DD-RSH-CAM run on cubic ordered ZnSe0.25S0.75 (#215), substitutional Sb impurity at the S site (Sb_S), an ordered alloy (remark: this charge state isn't settled) finished: shortest Sb–Zn bond length, q = 0 = 2.54 Å, displacement of Sb from the lattice site in charge state 0 = 0.07 Å, shortest Sb–Zn bond length, q = -1 = 2.51 Å, displacement of Sb from the lattice site in charge state -1 = 0.01 Å